DFT-r2SCAN gives the (100) surface of Y2(CN2)3 [C2/m] (ending in N over C) an occupied surface-state energy referenced to the valence band top of 0.20 eV and a mean in-plane tensile surface stress of 1.8 N/m.